Calculated properties

Task: estimate the r2SCAN+rVV10 result for orthorhombic ordered MoS<sub>0.5</sub>Te<sub>1.5</sub> (space group Imm2, #44).
Answer: longest Te–X distance (X = first-shell neighbor) 2.739 angstrom

Q: What does PBE+D3(BJ) give for monoclinic Hf<sub>2</sub>S<sub>2</sub>SeTe (space group Pm, #6) (-0.5% uniaxial strain along [010])?
A: The longest Te–X distance (X = first-shell neighbor) is 2.942 angstrom and the avg. transverse strain ε<sub>T</sub> is 0.157 %.

Task: estimate the PBEsol result for orthorhombic Hg<sub>4</sub>SeTe<sub>2</sub>S (space group Aem2, #39) (-2.25% biaxial strain in the (001) plane).
Answer: longest Te–X distance (X = first-shell neighbor) 2.810 angstrom and strain along the (001) plane normal 3.249 %

Task: estimate the PBE+D3(BJ) result for YTe3 (space group Cmcm).
Answer: longest Te–X distance (X = first-shell neighbor) 3.272 angstrom

Task: estimate the PBEsol result for monoclinic Sn<sub>4</sub>GeS<sub>3</sub>Te<sub>2</sub> (space group Cm, #8) (+3% uniaxial strain along [010]).
Answer: longest Te–X distance (X = first-shell neighbor) 3.208 angstrom and avg. transverse strain ε<sub>T</sub> -1.022 %

Task: estimate the PBE result for orthorhombic Te<sub>2</sub>SO<sub>9</sub> (space group Cmmm, #65) (at 16 GPa).
Answer: longest Te–X distance (X = first-shell neighbor) 1.906 angstrom and relative volume change -11.12 %

Q: What does PBEsol give for orthorhombic manganese telluride (space group Cmcm, #63)?
A: The longest Te–X distance (X = first-shell neighbor) is 2.825 angstrom.

Q: What does PBE+D3(BJ) give for monoclinic ordered GaTe<sub>0.5</sub>Se<sub>0.5</sub> (space group Cm, #8)?
A: The longest Te–X distance (X = first-shell neighbor) is 2.714 angstrom.